{"formula": "m-ZrO2", "case": "Cl-H pair (Cl_O–H_i), charge -1, spin 1/2, on the O site with 3 Zr at a mean 2.09 Å, about C1 symmetry, nucleus: Zr with 7 O at 2.05 to 2.28 Å, 3.17 Å from the atom with the most spin", "xc": "HSE", "remark": "hardly checked against measurements for such a metal; much of the isotropic part may be the PAW potential's error; the isotropic part is numerically unsure by about 3 MHz; the orbital term is left out, and may be large; the isotropic part lacks core polarization", "isotropic ⁹¹Zr hyperfine coupling a [MHz]": 21.3}